1L α-In₂Se₃, at -4% biaxial strain, in a form with sixfold metals and the middle anion off-centre, on the polar form's lattice by DFT-r2SCAN (remark: not checked against measurements) → energy relative to the polar form -46.45 meV per 5-atom cell
In₂S₃ monolayer (α-In₂Se₃ prototype), at +1% biaxial strain, in a form with sixfold metals and the middle anion off-centre, on the polar form's lattice by DFT-PBEsol (remark: not checked against measurements) → energy relative to the polar form 0.86 meV per 5-atom cell
α-In₂Se₃-type monolayer of In₂SSe₂ (Se-In-S-In-Se from the bottom), in a form that is polar, but stacked as AbBaC, on its own relaxed lattice by DFT-r2SCAN (remark: not checked against measurements) → energy relative to the polar form 7.32 meV per 5-atom cell
an α-In2Se3-type monolayer of Al2SSe2 (S-Al-Se-Al-Se from the bottom), the polar form is the one with its fourfold metal below, in a form with sixfold metals and the middle anion centred (AbCaB), on its own relaxed lattice by DFT (LDA) (remark: not checked against measurements) → energy relative to the polar form 3.70 meV per 5-atom cell